{"compound": "ordered AlZrSe1.5S1.5", "space_group": "Pm", "method": "MACE-MPA-0 (machine-learned potential)", "Hill shear modulus [GPa]": 31.26, "E_Hill [GPa]": 77.63, "polycrystalline Poisson's ratio ν (Hill average)": 0.242, "longitudinal wave speed cL in a polycrystal [km s⁻¹]": 4.553, "S-wave velocity of the polycrystalline material [km s⁻¹]": 2.657, "θD from elastic constants [K]": 316.2}
{"compound": "RuPtAl2", "space_group": "Fmm2", "method": "PET-MAD-S 1.6 (machine-learned potential)", "Hill shear modulus [GPa]": 104.0, "E_Hill [GPa]": 264.5, "highest Gamma-point phonon wavenumber of the calculated cell [cm-1]": 419.3, "relative energy vs. the P4/mmm ordering with 67% heteroatomic pairs [meV per atom]": 21.27, "polycrystalline Poisson's ratio ν (Hill average)": 0.272, "longitudinal wave speed cL in a polycrystal [km s⁻¹]": 5.590}
{"compound": "Hf2AgAs4", "space_group": "P-4m2", "method": "PET-MAD-S 1.6 (machine-learned potential)", "Hill shear modulus [GPa]": 37.85, "E_Hill [GPa]": 100.4, "elastic stiffness coefficient c11 [GPa]": 170.0, "elastic stiffness coefficient c12 [GPa]": 90.51, "elastic stiffness coefficient c13 [GPa]": 61.51, "elastic stiffness coefficient c33 [GPa]": 123.8}
{"compound": "ordered Hg0.125Mg0.875S0.75Se0.25", "space_group": "P3m1", "method": "SevenNet-l3i5 (machine-learned potential)", "Hill shear modulus [GPa]": 17.62, "E_Hill [GPa]": 47.44, "elastic stiffness coefficient c11 [GPa]": 77.14, "elastic stiffness coefficient c12 [GPa]": 43.38, "elastic stiffness coefficient c13 [GPa]": 34.19, "elastic stiffness coefficient c33 [GPa]": 85.89}
{"compound": "divanadium pentoxide", "space_group": "P-1", "method": "rVV10", "Hill shear modulus [GPa]": 28.07, "E_Hill [GPa]": 73.80, "polycrystalline Poisson's ratio ν (Hill average)": 0.315, "longitudinal wave speed cL in a polycrystal [km s⁻¹]": 5.630, "S-wave velocity of the polycrystalline material [km s⁻¹]": 2.928, "θD from elastic constants [K]": 413.0}
{"compound": "Hf2Mn6B", "space_group": "Fm-3m", "method": "PET-OMat-S (machine-learned potential)", "Hill shear modulus [GPa]": 41.77, "E_Hill [GPa]": 113.6, "elastic stiffness coefficient c11 [GPa]": 174.0, "elastic stiffness coefficient c12 [GPa]": 115.4, "elastic stiffness coefficient c44 [GPa]": 52.95, "polycrystalline Poisson's ratio ν (Hill average)": 0.360}
{"compound": "Ba3Ge2Si2", "space_group": "Immm", "method": "PET-OMat-S (machine-learned potential)", "Hill shear modulus [GPa]": 15.74, "E_Hill [GPa]": 40.60, "polycrystalline Poisson's ratio ν (Hill average)": 0.290, "longitudinal wave speed cL in a polycrystal [km s⁻¹]": 3.320, "S-wave velocity of the polycrystalline material [km s⁻¹]": 1.806, "θD from elastic constants [K]": 192.7}
{"compound": "Hg3WN4", "space_group": "I-42m", "method": "MACE-MPA-0 (machine-learned potential)", "Hill shear modulus [GPa]": 20.98, "E_Hill [GPa]": 58.98, "elastic stiffness coefficient c11 [GPa]": 120.7, "elastic stiffness coefficient c12 [GPa]": 95.70, "elastic stiffness coefficient c13 [GPa]": 94.19, "elastic stiffness coefficient c33 [GPa]": 131.4}
{"compound": "Ge4SO7", "space_group": "R3", "method": "MACE-MPA-0 (machine-learned potential)", "Hill shear modulus [GPa]": 64.97, "E_Hill [GPa]": 174.3, "elastic stiffness coefficient c11 [GPa]": 234.8, "elastic stiffness coefficient c12 [GPa]": 143.1, "elastic stiffness coefficient c13 [GPa]": 143.0, "elastic stiffness coefficient c33 [GPa]": 343.1}
{"compound": "In5GaSb6", "space_group": "P3m1", "method": "PET-OMAD-S (machine-learned potential)", "Hill shear modulus [GPa]": 19.29, "E_Hill [GPa]": 50.16, "elastic stiffness coefficient c11 [GPa]": 67.23, "elastic stiffness coefficient c12 [GPa]": 31.00, "elastic stiffness coefficient c13 [GPa]": 24.06, "elastic stiffness coefficient c33 [GPa]": 84.75}
{"compound": "Mn5Si2", "space_group": "C2/m", "method": "PET-OMat-S (machine-learned potential)", "Hill shear modulus [GPa]": 106.1, "E_Hill [GPa]": 268.0, "highest Gamma-point phonon wavenumber of the calculated cell [cm-1]": 370.4, "polycrystalline Poisson's ratio ν (Hill average)": 0.263, "longitudinal wave speed cL in a polycrystal [km s⁻¹]": 6.798, "S-wave velocity of the polycrystalline material [km s⁻¹]": 3.857}
{"compound": "Ag4Sn", "space_group": "C2/m", "method": "MACE-MPA-0 (machine-learned potential)", "remark": "doubtful", "Hill shear modulus [GPa]": 18.15, "E_Hill [GPa]": 50.05, "elastic stiffness coefficient c11 [GPa]": 88.14, "elastic stiffness coefficient c12 [GPa]": 55.56, "elastic stiffness coefficient c13 [GPa]": 62.30, "elastic stiffness coefficient c33 [GPa]": 82.78}
{"compound": "LaRhSi2", "space_group": "Cmcm", "method": "MACE-MPA-0 (machine-learned potential)", "Hill shear modulus [GPa]": 39.58, "E_Hill [GPa]": 104.8, "polycrystalline Poisson's ratio ν (Hill average)": 0.324, "longitudinal wave speed cL in a polycrystal [km s⁻¹]": 4.897, "S-wave velocity of the polycrystalline material [km s⁻¹]": 2.499, "θD from elastic constants [K]": 309.6}
{"compound": "KFeAlH6", "space_group": "P312", "method": "PBEsol", "Hill shear modulus [GPa]": 21.80, "E_Hill [GPa]": 56.88, "elastic stiffness coefficient c11 [GPa]": 122.2, "elastic stiffness coefficient c12 [GPa]": 41.81, "elastic stiffness coefficient c13 [GPa]": 16.70}
{"compound": "Zr4WMn5", "space_group": "P4/mmm", "method": "PET-OMat-S (machine-learned potential)", "Hill shear modulus [GPa]": 58.13, "E_Hill [GPa]": 154.5, "elastic stiffness coefficient c11 [GPa]": 293.9, "elastic stiffness coefficient c12 [GPa]": 93.12, "elastic stiffness coefficient c13 [GPa]": 82.54, "elastic stiffness coefficient c33 [GPa]": 254.5}
{"compound": "SrTlO6I", "space_group": "P312", "method": "MACE-MPA-0 (machine-learned potential)", "Hill shear modulus [GPa]": 29.06, "E_Hill [GPa]": 76.40, "elastic stiffness coefficient c11 [GPa]": 147.9, "elastic stiffness coefficient c12 [GPa]": 88.95, "elastic stiffness coefficient c13 [GPa]": 35.23, "elastic stiffness coefficient c33 [GPa]": 72.44}